First-principles data

Within r2SCAN, LaY2O4 (#166) is found to have a formation energy per atom of -3.5 eV per atom.
Within revTPSS, Ti2VN3 (C2/m) is found to have a formation energy per atom of -1.6 eV per atom.
Within r2SCAN, Mn2FeGa3 (#123) is found to have a formation energy per atom of -0.2 eV per atom.
Within r2SCAN, LuNiB4 (#55) is found to have a formation energy per atom of -0.6 eV per atom.